Simulation summary

PBEsol gives Li6SbAsO8 (space group P2) a mean atomic volume of 8.9 Å^3/atom.
PET-MAD-S 1.6 (machine-learned potential) gives ScGaAl2N4 (space group P3m1) a bulk elastic modulus of 181 GPa.
LDA gives Fe7Pt8Ni (space group Cmmm) (ε_biax = -3% in the (001) plane) a magnetization M of 1.37 μ_B/atom.
SevenNet-0 (machine-learned potential) predicts that Co3Pt2Cu3Al8 (space group Pmm2) has a formation energy of -0.58 eV atom⁻¹.